Simulation summary

compound  symmetry  case  method  remark  result
cubic WN  Pm-3m  indium substituting for tungsten  optB86b-vdW on r2SCAN geometries  not checked against measurements  dissolution energy of In with elemental bulk In and W as reference states 3.96 eV
hexagonal V2AlC  P6_3/mmc  rhodium substituting for carbon  PBEsol on r2SCAN geometries  not checked against measurements  Rh impurity formation energy, referenced to bulk Rh and diamond 5.30 eV